Computed values

crystal, symmetry, case, functional, remark, result, experimental value
V2Te, I4/mmm, -, TM, -, density of states within about 0.2 eV of the Fermi level 1.162 states/eV per atom; mean Fermi velocity 2.886 10⁵ m/s, -
In2Al4AsSb5, P3m1, cell parameters taken from Ga2Al4AsSb5, HSE06 hybrid DFT, -, calculated band gap 0.58 eV, -
Ca2MgCdO4, Cmmm, -, PBEsol+D3, doubtful: it includes the strain energy of another functional's geometry, energy of mixing from Mg3CdO4 and Ca3CdO4 in the Cmmm structure 38.24 meV/atom, -
In6P2As3Sb, Pmm2, -, PET-OMAD-S+D3(BJ) (machine-learned potential), -, lowest optical phonon at the zone centre (negative if imaginary) 31.46 cm⁻¹; mean lattice thermal conductivity at 300 K 8.063 W/(m K); mean lattice thermal conductivity at 300 K with a single isotope of each element 8.077 W/(m K), -
W2Ti2S7Se, P3m1, ε_biax = +3% in the (0001) plane, GFN1-xTB (tight binding), doubtful: it relaxed to a cell whose proportions differ from the given one's by over 8%, "density of states within about 0.4 eV of the Fermi level 0.582 states/eV per atom; energy relative to the unstrained cell 17.95 meV/atom; mean in-plane stress, positive in tension 5.221 GPa", -
Cr3Si, Pm-3n, "-3.6% biaxial strain in the (110) plane, other dimensions held", DFT (PBEsol), -, calculated band gap 0.00 eV, "unstrained Cr3Si (A15, Pm-3n): band gap = 0 eV (metallic, no gap)"
LaY3Ag2, P4/mmm, -, SG4, -, formation energy -0.20 eV/atom, -
In3Al2P4Sb, Imm2, -1.6% uniaxial strain along [100], SevenNet-0 (machine-learned potential), -, lowest optical phonon at the zone centre (negative if imaginary) 42.47 cm⁻¹, -
Ba2VO4, I4/mmm, -, rMS-RPBEl, -, largest spin moment on one atom 0.984 μB, -
HgHfCl6, R-3, +3% uniaxial strain along [0001], r2SCAN meta-GGA, -, lattice constant a 6.310 Å; lattice constant c 18.06 Å; density 4.735 g/cm³; mean distance to the nearest neighbour 2.490 Å; shortest distance from Cl to its first shell of neighbours 2.461 Å; longest distance from Cl to its first shell of neighbours 2.697 Å, -
InAl4P2Sb3, R3m, -, PET-OMat-S (machine-learned potential), -, lowest optical phonon at the zone centre (negative if imaginary) 31.10 cm⁻¹; mean lattice thermal conductivity at 300 K 8.046 W/(m K); lattice thermal conductivity across the c axis at 300 K 10.78 W/(m K); lattice thermal conductivity along the c axis at 300 K 2.571 W/(m K); mean lattice thermal conductivity at 300 K with a single isotope of each element 8.107 W/(m K), -
SrZn2GaSi, I4mm, "+2.4% strain along [100], no Poisson relaxation", HSE06 hybrid DFT, without LO-TO splitting, highest zone-center phonon frequency 307 cm-1, -
HgCd3STe3, R3m, -, r2SCAN+D4, doubtful: the gap is so narrow that the bands may be inverted, hole mass (harmonic mean over directions) 0.103 m_e, -
RhPd5, P4/mmm, ε_biax = -2% in the (100) plane, r2SCAN+D3(BJ)-ATM, -, volume 14.4 Å³/atom, -
Cs2LiRhCl6, P-3m1, -, r2SCAN+D3(BJ)+SOC, doubtful, mean electron effective mass 1.99 m_e, -
GaAl2SbP2, Cm, -, PBEsol on HSE06 bands with spin–orbit coupling, -, electron mobility at 300 K (mean over directions) 337.6 cm²/(V s); hole mobility at 300 K (mean over directions) 128.7 cm²/(V s), -